## Al2SeSTe in Cc
GGA-PBEsol results
remark: doubtful: two programs disagree under PBEsol
average volume per atom: 26.4 A^3/atom

## (110) AgInSn surface in F-43m, 4.7 Å thin film
WC results
electron work function: 4.14 eV

## (11-20) Ca2Au2AsSb surface in P3m1, 6.8 Å thin film
GGA-PBEsol results
average nearest-neighbor distance ⟨dNN⟩: 2.712 Å
slab thickness between the outermost nuclei: 5.655 Å
smallest interatomic separation: 2.463 Å

## La6C2BiSb in Fm-3m
GGA-PBEsol results
theoretical energy gap: 0.00 eV

## (010) Mg2Zn3S4Se surface in Cm, 5.9 Å thin film
r²SCAN results
ionization potential (IP): 6.24 eV

## FeNb2S6, sheet
MS-B86bl results
DOS near EF (about ±0.4 eV): 0.189 states/eV per atom
degree of spin polarisation around EF: -26.20 %
largest atomic spin magnetic moment: 2.295 Bohr magnetons

## WMo3N2 in P-4m2, neutral Mo vacancy (VMo) (site 3 of 3), 24 atoms per supercell, pure elements as reference
r²SCAN results
E_f: 0.89 eV

## ScAlN2 in P4/nmm
HSE results
theoretical energy gap: 1.29 eV

## Sc4HfNi5 in P4/mmm
MACE-MPA-0 (machine-learned potential) results
B0: 109 GPa

## SrGe3 in I4/mmm
r²SCAN results
DOS near EF (about ±0.4 eV): 0.375 states/eV per atom

## Mg2TiSiN4 in Pmn21, neutral He interstitial, 32-atom cell, from the pure elements
MACE-MPA-0 (machine-learned potential) results
E_f: 0.40 eV

## Zr2S3 in P-31c, neutral Zr interstitial, 40-atom cell
GGA-PBEsol results
DOS near EF (about ±0.4 eV): 0.506 states/eV per atom

## PbMn2Br6, Cl on the Br site (ClBr) (next to 3 Mn) in a sheet, substituted fraction x = 1/18
LDA results
electron affinity (EA): 4.59 eV

## La4Pt in I4/m
r²SCAN results
cell length a: 9.298 Å
lattice parameter c: 3.792 Å

## Zn6S5Se in P1, neutral Zn vacancy (site 3 of 6), 36-atom cell, from the pure elements
r2SCAN+SOC results
remark: doubtful: it includes the strain energy of another functional's geometry
E_f: 4.60 eV

## Na2LiAu3 in P63/mmc, K substituting for Na, 1 in 12
GGA-PBEsol results
DOS near EF (about ±0.4 eV): 0.252 states/eV per atom

## Ag2In3Sn3 in C222
r2SCAN+SOC results
DOS near EF (about ±0.4 eV): 0.363 states/eV per atom

## LiAg3Cl4 in I-42m, (100) surface, 8.7 Å film
WC results
ionization potential (IP): 7.27 eV

## Bi2Sb2S3Te3, sheet
HSE results
ionization potential (IP): 5.40 eV

## Rb, (001) film, about 11 Å thick
LDA results
electron work function: 2.29 eV

## (10-10) ScPd2Ga surface in P63/mmc, 11.1 Å thin film
r²SCAN results
average nearest-neighbor distance ⟨dNN⟩: 2.584 Å
slab thickness between the outermost nuclei: 9.713 Å
smallest interatomic separation: 2.504 Å

## (100) GaAl4AsSb4 surface in Imm2, 8.6 Å thin film
PET-OMat-S (machine-learned potential) results
γ_surf: 0.52 J/m2

## Sr2AuGe3 in Fmmm, Ga on the Ge site (GaGe) (site 2 of 2), substituted fraction x = 1/12
r²SCAN results
substitutional energy: -0.05 eV

## Ba2CuO3 in Immm, Zr substituting for Ba, 1 in 10
GGA-PBEsol results
substitutional energy: -1.79 eV

## Y3RhGa3Sn2, (10-10) film, thickness ≈ 12 Å, indices referred to the ordered cell, Si substituted for the outermost Sn
SG4 results
DOS near EF (about ±0.2 eV): 0.369 states/eV per atom

## ScCl in R-3m, sheet, 1 layer
TM results
DOS near EF (about ±0.2 eV): 1.752 states/eV per atom

## (010) La3Al3Si surface in Imm2, 11.0 Å thin film
GGA-PBEsol results
γ_surf: 1.20 J/m2

## 1T-TiS2, Zn on the Ti site (ZnTi), substituted fraction x = 1/9
rVV10 results
substitutional energy: 4.35 eV

## HgTeSe2, As on the Se site (AsSe) in a sheet, substituted fraction x = 1/24
r²SCAN results
ionization potential (IP): 5.63 eV

## MgVO2 in C2/m, neutral interstitial Li (Li_i), supercell of 32 atoms
HSE results
theoretical maximum gap around the Fermi energy: 1.977 eV
theoretical E_LUMO − E_HOMO: 0.000 eV

## (100) BaAl2S4 surface in I422, 15.3 Å thin film
GGA-PBEsol results
ionization potential (IP): 6.22 eV

## LaCu2O4 in I41/a, neutral O vacancy (VO), supercell of 28 atoms
r²SCAN results
mean radial displacement of the defect's first coordination shell (positive outward): 0.002 Å
maximum displacement of a host atom from its unrelaxed position: 0.229 Å